DD-RSH-CAM run on Ga3AlP4 (P-43m), Ti on Al's site, an ordered alloy (remark: less sure for a partly filled d or f shell; this method missed its lab check) finished: (0/+) thermodynamic transition level above the valence band edge = 0.65 eV, (0/+) thermodynamic transition level below the conduction band edge = 1.72 eV, (-/0) thermodynamic transition level above the valence band edge = 1.70 eV, (-/0) thermodynamic transition level below the conduction band edge = 0.67 eV